Simulation summary

strained cells' levels (r2SCAN, without spin-orbit coupling) predicts that RhIrS3 (R-3) (temperature: 600, bands: hse06, carriers: electrons, doping: 19) has a deformation potential constant E$_1$ for electrons of 3.8 eV.

strained cells' levels (r2SCAN, without spin-orbit coupling) predicts that CuSbTe2 (Pnma) (temperature: 600, bands: hse06, carriers: electrons, doping: 19) has a deformation potential constant E$_1$ for electrons of 2.1 eV.

strained cells' levels (r2SCAN, without spin-orbit coupling) predicts that SbAsTe$_3$ (Pnma, orthorhombic) has a deformation potential constant E$_1$ for electrons of 3.1 eV.

strained cells' levels (r2SCAN, without spin-orbit coupling) gives zinc antimonide (ZnSb$_2$) (P4$_1$2$_1$2, tetragonal) (temperature: 900, bands: hse06, carriers: electrons, doping: 19) a deformation potential constant E$_1$ for electrons of 1.7 eV.

strained cells' levels (r2SCAN, without spin-orbit coupling) predicts that Sr4Sb2Se (I-42d) (temperature: 300, bands: hse06, carriers: electrons, doping: 19) has a deformation potential constant E$_1$ for electrons of 2.8 eV.

strained cells' levels (r2SCAN, without spin-orbit coupling) predicts that Te$_3$S (P3$_1$21, trigonal) (temperature: 300, bands: hse06, carriers: electrons, doping: 19) has a deformation potential constant E$_1$ for electrons of 2.0 eV.

strained cells' levels (r2SCAN, without spin-orbit coupling) predicts that Ag3Au3Ge10P12 (R3m) (temperature: 900, bands: hse06, carriers: electrons, doping: 19) has a deformation potential constant E$_1$ for electrons of 1.9 eV.

strained cells' levels (r2SCAN, without spin-orbit coupling) gives hafnium zirconium nitride (Hf$_2$ZrN$_4$) (Cmcm, orthorhombic) a deformation potential constant E$_1$ for electrons of 5.3 eV.